First-principles data

Q: What does rev-vdW-DF2 give for the elementary step Co(CO)3(NO)* → Co(CO)2(NO)* + CO* over the Co/Si termination of CoSi(100) after deposition of 20.5 Co atoms per nm² (slab area 1.17 × 10⁻¹⁴ cm² per cell)?
A: The transition-state Co–C bond length for the bond being broken is 2.33 angstrom, the ν_imag of the transition state (magnitude, slab frozen) is 111 cm-1, the net Bader charge on the adsorbate in the activated complex is -1.62 e and the ZPE correction to the forward barrier is -0.01 eV.